First-principles data

crystal, space group, system, theory, remark, ΔE_sub [eV]
Ag₂Al, P2/m, "substitutional magnesium on the silver site (next to 10 Ag and 2 Al), 1 out of 16", OFR2, doubtful: it includes the strain energy of another functional's geometry, -0.3
TiTa2, I4/mmm, "Sn substituting for Ta, 1 in 18", OFR2, doubtful: it includes the strain energy of another functional's geometry, -1.1
CoPt₄Ni₄, I4/mmm, "substitutional silver on the nickel site, 1 out of 12", DFT-r2SCAN, -, 0.8
Ti₃Ga₂N, P4₁32, "substitutional sulfur on the nitrogen site, 1 out of 4", PET-MAD-S 1.6 (machine-learned potential), -, 0.6